First-principles data

r²SCAN gives the (100) surface of SrPt2Sb2 (space group P4/nmm) (ending in SrPt2Sb2 over SrPt2Sb2) a mean tensile surface stress (τ11 + τ22)/2 of 1.9 N/m. r2SCAN with HSE06 band edges gives the Vac_Ta defect in monoclinic Sr2TaN3 (space group C2/c, monoclinic) a zero-phonon transition energy for electron capture by the q = +1 defect of 1.83 eV, a dFC (electron capture, initial charge state +1) of 1.09 eV, a peak photon energy emitted if electron capture by the +1 charge state is radiative of 0.74 eV and a luminescence band width at 300 K for capture of an electron by the defect with charge +1 of 0.62 eV. r²SCAN gives a (0001) slab of hexagonal Ba3Ir(CN)3 (space group P6_3/m, hexagonal) (Ba3Ir(CN)3 termination above Ba3Ir(CN)3, from the bulk band edges) an E_vac − E_CBM of 1.56 eV. r²SCAN gives monoclinic Ca2ScRuO6 (space group P2_1/c, monoclinic) a convex hull distance ΔE_hull of 0.0 meV atom⁻¹, an E_coh per atom of 5.92 eV/atom and a density of 4.52 g/cc. r2SCAN with HSE06 band edges gives the Vac_Cu defect in orthorhombic BaCuScS3 (space group Cmcm, orthorhombic) (growth conditions giving the lowest defect formation energy) an energy of defect formation with the Fermi level at the gap centre of -0.05 eV. PBE0 predicts that N on O's site next to N on O's site in InGaZnO4 (space group P2/m) (an ordered alloy) (remark: N_O–N_O(+4) can rearrange into a lower defect; N_O–N_O(+4) may not be converged; N_O–N_O(+3) may not be converged) has a transition level (+4/+3) above Ev of 1.74 eV. r²SCAN gives a neutral Sr vacancy in Ba3SrN2F2 (space group Cm) (Sr-rich) an unrelaxed formation energy E_f of 5.44 eV and a variation of the total magnetic moment of 2 μB. r2SCAN+rVV10 with HSE06 band edges predicts that the Li_Cd defect in tetragonal Cd4Te2SeS (space group I-42m, tetragonal) has an acceptor level (0/-1) above Ev of 0.07 eV and an acceptor level (0/-1) below Ec of 1.31 eV. HSE predicts that the (001) surface of HfTi2Pd4Sb4 (space group I-42m) (ending in half a plane of Pd over HfSb2, from the bulk band edges) has an E_vac − E_CBM of 3.78 eV. r2SCAN+rVV10 gives a (10-1) slab of patronite vanadium tetrasulfide (space group C2/c, monoclinic) (S (out of 3 S) termination above 2 S (out of 3 S) and S) a mean tensile surface stress (τ11 + τ22)/2 of 0.1 N/m. HSE predicts that the N_i defect in m-hafnia (remark: N_i can rearrange into a lower defect) has an acceptor level (0/-1) above Ev of 2.57 eV and an acceptor level (0/-1) below Ec of 3.12 eV. r2SCAN with HSE06 band edges gives N on O's site in Ba2Y(CO3)2F3 (space group Pbcn) (site 8d at 0.2 0.12 0.86, in the growth that favours it most) a defect formation energy of the +1 charge state for EF at the valence band edge of 1.76 eV, a defect formation energy of the 0 charge state for EF at the valence band edge of 2.90 eV and a defect formation energy of the -1 charge state for EF at the valence band edge of 6.01 eV.